Computed values

[DFT-PBEsol] tetragonal ZrAl [P4/mmm] (remark: doubtful: the cell and its end members may not have kept one structure): enthalpy of mixing ΔH_mix with respect to pure Fm-3m zirconium and Fm-3m aluminum = -465.6 meV per atom